First-principles data

amorphous oxide with a metal composition of In:Ga:Zn = 2:1:3, In atom (bonded to 5 O; 3.50 Å from the defect) at interstitial H (charge -1; as H on metal; nearest metals In at 1.8 Å, Zn at 2.4 Å, Zn at 2.5 Å, In at 2.8 Å and Zn at 3.0 Å); r2SCAN meta-GGA (remark: such values missed their lab check, which had only other elements; a learned potential made the glass; usually not the lowest form at this charge); indium-115 quadrupolar coupling C_Q -155 MHz; asymmetry ηQ of the quadrupole coupling tensor 0.73
an intermediate of the gas-phase insertion TiBr4 + GeH2 → Ti(GeH2Br)Br3, singlet, with both the old and the new bonds, off the path; ωB97X-D3(BJ); titanium–bromine distance for the bond that the reaction cleaves 2.62 Å; Mayer bond index of the Ti-Br bond that the reaction cleaves 0.60; distance between the Ti and Ge atoms that become bonded in the reaction 2.73 Å; Mayer bond order of the Ti–Ge bond formed in the reaction 0.54; distance between the Ge and Br atoms that become bonded in the reaction 2.45 Å; Mayer bond order of the Ge–Br bond formed in the reaction 0.68
gaseous Mn(OAc), name: (acetato)manganese; G0W0@ωB97X-D3(BJ)//ωB97X-D3(BJ) (remark: not checked against measurements); BE of occupied level 1 (levels counted from the highest, degeneracies grouped) 7.4 eV; BE of occupied level 2 (levels counted from the highest, degeneracies grouped) 10.4 eV; BE of occupied level 3 (levels counted from the highest, degeneracies grouped) 11.1 eV; BE of occupied level 4 (levels counted from the highest, degeneracies grouped) 11.8 eV; BE of occupied level 5 (levels counted from the highest, degeneracies grouped) 11.9 eV; BE of occupied level 6 (levels counted from the highest, degeneracies grouped) 13.0 eV
wurtzite GaN (P6_3mc, No. 186), Ge-for-Ga substitution next to a Mn-for-Ga substitution, charge +1, spin 2, about C1 symmetry, nucleus: N with 1 Mn at 1.92 Å and 3 Ga at 1.97 Å, 1.92 Å from the atom with the most spin; PBEsol on HSE06 geometries; isotropic hyperfine parameter A_iso of ¹⁴N -2.10 MHz; dipolar hyperfine coupling T of ¹⁴N (A∥ = A_iso + 2T) -1.16 MHz; e²Qq/h (¹⁴N) 0.71 MHz; net spin within the atom's Voronoi cell -0.007 electrons